NbS3-I, Bi_{Nb} defect (site 1 of 2), 1/8 substitution
functional: rVV10
substitution energy: 3.00 eV

Ge5Te6 (C2/m), In_{Ge} defect (site 2 of 3), 1/15 substitution
functional: DFT-r2SCAN
remark: doubtful: it includes the strain energy of another functional's geometry
substitution energy: -0.93 eV

In3AsSSe2 (100) surface (Pmn2_1), d_slab = 8.2 Å
functional: DFT-PBEsol
ionization energy: 5.57 eV

In2S (R-3m), V_{In}^{0} defect (3-fold site), 24-atom supercell
functional: HSE12s
density of states within about 0.4 eV of the Fermi level: 0.284 states/eV per atom

NiCo3As3S5 (R3)
functional: PBEsol+DMFT
largest lasting moment of a d shell in the paramagnet: 0.327 μB
largest instantaneous moment of a d shell: 1.383 μB

Al6NP3As2 (Pm)
functional: DFT-r2SCAN
mean electron mass: 0.23 m_e

Sb6S2Se2Te5 (P-1), Sb_{Se}^{0} defect, 30-atom supercell
functional: DFT (LDA)
density of states within about 0.4 eV of the Fermi level: 0.311 states/eV per atom

Ir5Al6 (Immm), (001) surface, 19.0 Å film
functional: SevenNet-0 (machine-learned potential)
surface energy: 1.64 J/m2

Bi2Ba5O2 (110) surface (C2/m), d_slab = 10.3 Å
functional: DFT-PBEsol
ionization energy: 3.25 eV

SnSiO4 (Cmmm), neutral F interstitial, 24-atom cell
functional: DFT-r2SCAN
net spin moment of the cell: 1 μB
largest spin moment on one atom: 0.666 μB

BiY2O2 (I4/mmm)
functional: TM
density of states within about 0.4 eV of the Fermi level: 0.121 states/eV per atom

CuZn3Ga (Cmcm), (100) surface, 4.3 Å film
functional: DFT-r2SCAN
density of states within about 0.2 eV of the Fermi level: 0.376 states/eV per atom

AlNbTiN (11-20) surface (P-6m2), d_slab = 4.5 Å
functional: DFT-PBEsol
surface energy: 2.40 J/m2

AlAuTi (I4mm)
functional: r2SCAN+rVV10
density of states within about 0.2 eV of the Fermi level: 0.500 states/eV per atom
mean Fermi velocity: 4.368 10⁵ m/s

Ba2CN2I2 (C2/m), C_{I}^{0} defect, 28-atom supercell
functional: DFT-r2SCAN
net spin moment of the cell: 3 μB

Ta3Zr2Ge4 (010) surface (P2_1/c), d_slab = 3.5 Å
functional: HSEsol
calculated band gap: 0.00 eV